Simulation summary

r2SCAN run on Ba2LaV2O7 (I4/mmm) finished: K_0 = 138 GPa
r2SCAN run on Fe2Co3Pd5 (P4/mmm) finished: K_0 = 188 GPa
r²SCAN+rVV10 run on MgHfSe3 (R-3) finished: K_0 = 68 GPa
PBEsol run on Hf2Zr2C3Bi2 (P-3m1) finished: K_0 = 76 GPa
r2SCAN run on CaGdSc4O8 (Pmn21) finished: K_0 = 164 GPa
r2SCAN run on Ca4Hf3Ta2N10 (C2/m) finished: K_0 = 174 GPa
r2SCAN run on Lu5MgAl5SiO18 (P21) finished: K_0 = 222 GPa
r²SCAN+rVV10 run on KHf12B16Bi7 (Pm) finished: K_0 = 61 GPa
r²SCAN+rVV10 run on Zn4Se3Cl2 (P21) finished: K_0 = 35 GPa
r²SCAN+rVV10 run on NaLiMg4Ga2Te8 (P-42m) finished: K_0 = 34 GPa
r2SCAN run on Ta2AuB (Cmcm) finished: K_0 = 246 GPa
r2SCAN run on Ni3CuZn4 (Pmm2) finished: K_0 = 160 GPa